Simulation summary

1. rutile titania, Pt replacing Ti, spin magnetic moments of 0 and 1 μB in charge states 0 and -1, respectively: HISS (remark: depends on the cell's size; such values missed their lab check) structural relaxation energy of the q = 0 state from the atomic positions of the q = -1 state 1.14 eV, dimensionless Huang–Rhys coupling constant S for the defect relaxing in charge state 0 from its charge -1 geometry 15, accepting-mode phonon energy ħΩ for charge state 0, along the 0/-1 configuration coordinate 71 meV, accepting-mode phonon energy ħΩ for charge state -1, along the 0/-1 configuration coordinate 60 meV
2. wurtzite aluminum nitride (space group P63mc), Be-H pair (Be_Al–H_i), spin magnetic moments of 1 and 0 μB in charge states -1 and -2, respectively: DD-r2SCAN (remark: one charge is never the lowest (negative U); the pair isn't bound at some charges; such values missed their lab check) structural relaxation energy of the q = -1 state from the atomic positions of the q = -2 state 1.33 eV, dimensionless Huang–Rhys coupling constant S for the defect relaxing in charge state -1 from its charge -2 geometry 19, accepting-mode phonon energy ħΩ for charge state -1, along the -1/-2 configuration coordinate 66 meV, structural relaxation energy of the q = -2 state from the atomic positions of the q = -1 state 1.73 eV, dimensionless Huang–Rhys coupling constant S for the defect relaxing in charge state -2 from its charge -1 geometry 21, accepting-mode phonon energy ħΩ for charge state -2, along the -1/-2 configuration coordinate 78 meV
3. C (space group Fd-3m), S on C's site next to interstitial H, net spin 1 μB at charge 0 and 0 μB at charge -1: hybrid DFT (HSE06) (remark: such values missed their lab check) structural relaxation energy of the q = 0 state from the atomic positions of the q = -1 state 0.30 eV, dimensionless Huang–Rhys coupling constant S for the defect relaxing in charge state 0 from its charge -1 geometry 4.8, accepting-mode phonon energy ħΩ for charge state 0, along the 0/-1 configuration coordinate 63 meV, structural relaxation energy of the q = -1 state from the atomic positions of the q = 0 state 0.22 eV, dimensionless Huang–Rhys coupling constant S for the defect relaxing in charge state -1 from its charge 0 geometry 3.7, accepting-mode phonon energy ħΩ for charge state -1, along the 0/-1 configuration coordinate 60 meV
4. 4H-silicon carbide, complex of Sc replacing Si and vanadium replacing Si, kk configuration on Si sites, total magnetic moment 0 μ_B for q = 0 and 1 μ_B for q = -1, metastable configuration for q = 0: HISS (remark: such values missed their lab check) structural relaxation energy of the q = 0 state from the atomic positions of the q = -1 state 0.40 eV, dimensionless Huang–Rhys coupling constant S for the defect relaxing in charge state 0 from its charge -1 geometry 4.5, accepting-mode phonon energy ħΩ for charge state 0, along the 0/-1 configuration coordinate 82 meV, structural relaxation energy of the q = -1 state from the atomic positions of the q = 0 state 0.40 eV, dimensionless Huang–Rhys coupling constant S for the defect relaxing in charge state -1 from its charge 0 geometry 4.6, accepting-mode phonon energy ħΩ for charge state -1, along the 0/-1 configuration coordinate 81 meV